{"compound": "Cu2ZnHfSe4", "space_group": "I-4", "method": "revTPSS", "calculated max. energy gap near EF [eV]": 1.117, "calculated HOMO-LUMO gap [eV]": 1.117}
{"compound": "D022 VNi3 (100) surface", "space_group": "No. 139", "system": "3.5 Å slab", "method": "DFT-r2SCAN", "surface energy [J m⁻²]": 2.9}
{"compound": "Sc2AlN3", "space_group": "No. 10", "system": "neutral interstitial hydrogen (H_i), 24-atom host supercell", "method": "DFT-PBE", "largest atomic shift in the host crystal [Å]": 0.416}
{"compound": "WN2 (11-20) surface", "space_group": "No. 194", "system": "4.4 Å slab", "method": "DFT-PBEsol", "mean nearest-neighbour distance [Å]": 1.530, "geometric slab thickness excluding atomic radii [Å]": 2.884, "minimum nearest-neighbour distance [Å]": 1.305}
{"compound": "Mo2AsP (100) surface", "space_group": "No. 31", "system": "6.5 Å slab", "method": "WC", "workfunction [eV]": 4.3}
{"compound": "Sn2Ge2Te3Se", "space_group": "No. 6", "method": "rev-vdW-DF2", "calculated density [g cm⁻³]": 6.048, "mean nearest-neighbour distance [Å]": 2.820, "cell parameter a [Å]": 4.699, "b lattice parameter [Å]": 4.231, "c lattice constant [Å]": 11.66, "β angle of the conventional unit cell [deg]": 90.47}
{"compound": "TaSi3C2Ge2", "space_group": "No. 8", "system": "aluminum-on-silicon substitution (AlSi) (site 1 of 3), 1/9 substitution", "method": "DFT-PBE", "remark": "doubtful: it includes the strain energy of another functional's geometry", "energy of substitution [eV]": -0.1}
{"compound": "TiNbO4 (100) surface", "space_group": "No. 119", "system": "7.8 Å slab", "method": "PBE+U", "DOS near EF (about ±0.2 eV) [states/eV per atom]": 0.160}